Within rev-vdW-DF2, an ordered monolayer of the alcohol C12H26O (R-OH → RO* + ½ H2, R = dodecyl) on clean silver (111) surface (packing density 4.63 molecules/nm², 1 per supercell) (remark: this kind of calculation missed its lab check; such tilts were far too large) is found to have a chain tilt angle from the surface normal of 37 deg.